* orthorhombic YSO (Cmce, no. 64), using the LaSO cell parameters: HSE06 hybrid DFT computed minimum direct band gap 2.820 eV
* In3AlP2As2 (Cmm2): HSE06 hybrid DFT computed minimum direct band gap 1.424 eV
* B3 AlSb, uniaxially strained by -3% along [111], zero transverse strain: PBEsol+D3(BJ) computed minimum direct band gap 1.482 eV; vs measured: unstrained AlSb (F-43m): smallest direct gap = 2.27 eV (300 K)
* cubic MgTe (F4̄3m, no. 216), +0.8% biaxial strain parallel to (001): DFT (PBEsol) computed minimum direct band gap 2.290 eV; vs measured: unstrained MgTe (zincblende, F-43m): band gap = 3.4 eV (direct, low temperature)
* orthorhombic Ag₂PbSiS₂Se₂ (Fmm2, no. 42): DD-RSH-CAM+SOC computed minimum direct band gap 1.971 eV
* Cs2SrMg2S4 (C2/m), -1.6% biaxial strain in the (001) plane: HSE06 hybrid DFT computed minimum direct band gap 3.784 eV, total energy per atom referenced to zero strain 3.112 meV/atom, half-trace of the in-plane stress tensor (compression negative) -1.066 GPa
* tetragonal K₂CdSnS₄ (I4̄2m, no. 121): DFT (PBEsol) computed minimum direct band gap 2.176 eV
* scheelite-type BaWO4 (I41/a): HSE03+SOC computed minimum direct band gap 6.069 eV
* cubic TiRuFeGe (F4̄3m, no. 216), uniaxial strain ε = +1.5% along [001]: revTPSS computed minimum direct band gap 0.233 eV
* monoclinic Sc₃GaN₄ (C2/m, no. 12), using the Sc₃InN₄ cell parameters: HSEsol computed minimum direct band gap 2.263 eV
* monoclinic Cs₂Cd₂BrCl₅ (Cm, no. 8), using the Cs₂Pb₂BrCl₅ cell parameters: r²SCANh+SOC computed minimum direct band gap 3.698 eV
* 8H-SiC (P63mc), +3% uniaxial strain along [1-100]: mTASK computed minimum direct band gap 3.574 eV; vs measured: unstrained SiC (cubic, F-43m): smallest direct gap = 6.0 eV (300 K)